{"compound": "α-cristobalite SiO2(101) with 4.9 single silanols per nm²", "system": "C atom (in a molecule with no bond to the surface; bonded to 2 H, C and Si) of intact adsorbed (3-aminopropyl)triethoxysilane, coverage 0.61 per nm²", "method": "PBEsol ΔSCF on r2SCAN+rVV10 geometries", "remark": "not checked against measurements", "core-level C 1s binding-energy shift (relative to C bonded to 2 H, C and Si in gaseous APTES) [eV]": 0.31}
{"compound": "(2×2)-O_hcp/Ru(0001) at θ_O = 0.25", "system": "C atom (bonded to H, 2 C and Ru; one of 9 alike) of intact adsorbed RuCp2, adsorbed at an areal density of 0.99/nm²", "method": "r2SCAN ΔSCF on r2SCAN+rVV10 geometries", "remark": "not checked against measurements; the hole is probably overscreened in this small cell; a charge-transfer final state, so the main line may lie higher", "C 1s core-level shift (CLS) referenced to C with one H, 2 C and one Ru as neighbors in the free ruthenocene molecule, with the adsorbate-free substrate's work function added [eV]": -0.02, "final-state (screening) part of the C 1s shift (relative to C bonded to H, 2 C and Ru in gaseous RuCp2, after adding the adsorbate-free surface's work function) [eV]": -1.29}
{"compound": "hydroxylated m-HfO₂(1̄11) with terminal and bridging OH coverages of 2.3 and 2.3 nm⁻²", "system": "C atom (bonded to O and Co) of intact adsorbed CoCp(CO)2, adsorbed at an areal density of 0.76/nm²", "method": "r2SCAN ΔSCF on r2SCAN+rVV10 geometries", "remark": "not checked against measurements; a bond of the surface opens; less sure, as electrons probably drifted into a level that the hole pulls down", "core-level C 1s binding-energy shift (relative to C bonded to O and Co in gaseous CoCp(CO)2) [eV]": -1.25, "final-state (screening) part of the C 1s shift (relative to C bonded to O and Co in gaseous CoCp(CO)2) [eV]": -1.58}
{"compound": "amorphous Al₂O₃ surface with OH at an areal density of 7.2 nm⁻²", "system": "C atom (bonded to H and 2 N) of intact adsorbed imidazole, adsorbed at an areal density of 0.90/nm²", "method": "HSE06 ΔSCF on r2SCAN+rVV10 geometries", "remark": "not checked against measurements; one small patch, and a learned potential made the glass; the surface is metastable, as it has a lower form", "core-level C 1s binding-energy shift (relative to C bonded to H and 2 N in gaseous imidazole) [eV]": 0.63}